Calculated properties

Q: What does r²SCANh give for YIn7Al24P32 in P-43m?
A: The net spin moment is 0.00 μB/atom.

Q: What does r²SCAN+rVV10 give for AgCuAl₂Te₄ in I-4?
A: The net spin moment is 0.00 μB/atom.

Q: What does rev-vdW-DF2 give for ikunolite (Bi4S3) in R-3m?
A: The net spin moment is 0.00 μB/atom.

Task: estimate the r²SCAN result for ScZrOs₂ in Fm-3m.
Answer: net spin moment 0.00 μB/atom

Q: What does r²SCAN give for Pd₄Ag₃ in R-3m?
A: The net spin moment is 0.00 μB/atom.

Q: What does r²SCAN give for Sr₂Pt₄As₂P in I-4m2 (remark: the magnetic order is undecided)?
A: The net spin moment is 0.00 μB/atom.

Q: What does HSE give for GaAlSb2 in R3m?
A: The net spin moment is 0.00 μB/atom.

Task: estimate the r²SCAN result for TbFeAl in Amm2 (remark: 4f moments left out).
Answer: net spin moment 0.00 μB/atom
In experiments on TbFeAl (MgZn2 type, P63/mmc), the saturation moment per atom is 2.15 μB.